compound & symmetry & case & functional & remark & result \\
\hline
Sc-Zr-Ir-Ag compound ScZrIrAg & No. 216 & - & HSE06 & - & density of electronic states g(E) within roughly 0.4 eV on either side of the Fermi level 0.573 states/eV per atom \\
Nb-Fe-In compound NbFe$_{2}$In & No. 225 & neutral $\mathrm{In_{Nb}}$ center, 32-atom supercell & OFR2 & - & density of electronic states g(E) within roughly 0.4 eV on either side of the Fermi level 0.756 states/eV per atom \\
infinite-layer CaCuO$_{2}$ & - & $\mathrm{F_{O}}$ center, 1 of 16 replaced & r2SCAN+D4 & - & density of electronic states g(E) within roughly 0.4 eV on either side of the Fermi level 0.159 states/eV per atom \\
Hf-Zr-Fe-Cu compound Hf$_{3}$ZrFe$_{4}$Cu$_{2}$ & No. 1 & - & LDA & - & density of electronic states g(E) within roughly 0.4 eV on either side of the Fermi level 1.086 states/eV per atom \\
Y-Pd-Ga compound Y$_{2}$PdGa$_{7}$ & No. 115 & - & r2SCAN & - & density of electronic states g(E) within roughly 0.4 eV on either side of the Fermi level 0.285 states/eV per atom \\
Mg-Y-Rh compound MgY$_{4}$Rh$_{5}$ & No. 123 & neutral $\mathrm{V_{Y}}$ center (14-fold site), 40-atom supercell & PBEsol & - & density of electronic states g(E) within roughly 0.4 eV on either side of the Fermi level 0.455 states/eV per atom \\
silver zinc manganese sulfide AgZn$_{2}$MnS$_{4}$ & No. 121 & $\mathrm{In_{Zn}}$ center, 1 of 8 replaced & HSE06 & - & density of electronic states g(E) within roughly 0.4 eV on either side of the Fermi level 0.221 states/eV per atom; electron spin polarization in an energy window around E$_{F}$ 96.15 %; total magnetic moment per cell 17 Bohr magnetons; largest atomic spin magnetic moment 4.317 Bohr magnetons \\
Sc-Au-Zn-Al compound ScAu$_{4}$Zn$_{2}$Al & No. 166 & neutral $\mathrm{Au_{Sc}}$ center, 32-atom supercell & SOGGA & - & density of electronic states g(E) within roughly 0.4 eV on either side of the Fermi level 0.348 states/eV per atom \\
strontium nickel tin antimonide Sr$_{2}$Ni$_{4}$SnSb$_{3}$ & No. 115 & neutral $\mathrm{Sn_{Ni}}$ center (site 1 of 3), 30-atom supercell & HSE06 & - & density of electronic states g(E) within roughly 0.4 eV on either side of the Fermi level 0.377 states/eV per atom \\
Mg3Zn2 & C2/m & Cu substituting for Zn, 1 in 12 & r2SCAN+SOC & - & density of electronic states g(E) within roughly 0.4 eV on either side of the Fermi level 0.286 states/eV per atom \\
titanium gallium germanide Ti$_{4}$GaGe$_{7}$ & No. 5 & $\mathrm{Al_{Ge}}$ center (site 1 of 5), 1 of 28 replaced & PBEsol & - & density of electronic states g(E) within roughly 0.4 eV on either side of the Fermi level 0.312 states/eV per atom \\
TiRuAl5 & P4/mmm & neutral Ru-on-Al antisite (11-fold site), 28-atom cell & r2SCAN & - & density of electronic states g(E) within roughly 0.4 eV on either side of the Fermi level 0.445 states/eV per atom \\
copper cobalt germanium sulfide & No. 121 & $\mathrm{Ag_{Cu}}$ center, 1 of 8 replaced & PBEsol & not the ground state; doubtful: the moment doesn't fit the electron count, so bands are partly filled on this k-mesh & density of electronic states g(E) within roughly 0.4 eV on either side of the Fermi level 0.485 states/eV per atom; electron spin polarization in an energy window around E$_{F}$ -42.08 %; total magnetic moment per cell 10.7 Bohr magnetons; largest atomic spin magnetic moment 1.833 Bohr magnetons \\
calcium gallium phosphide Ca$_{4}$GaP & No. 123 & $\mathrm{Al_{Ga}}$ center, 25% Al-doped & r2SCAN & - & density of electronic states g(E) within roughly 0.4 eV on either side of the Fermi level 0.405 states/eV per atom \\
barium palladium rhodium germanide BaPdRhGe$_{2}$ & No. 119 & - & rev-vdW-DF2 & - & density of electronic states g(E) within roughly 0.4 eV on either side of the Fermi level 0.604 states/eV per atom \\
Mg-Sc-Au compound MgScAu & No. 189 & $\mathrm{Zn_{Au}}$ center (next to 3 Mg and 6 Sc), 1 of 9 replaced & r2SCAN-L & - & density of electronic states g(E) within roughly 0.4 eV on either side of the Fermi level 0.808 states/eV per atom \\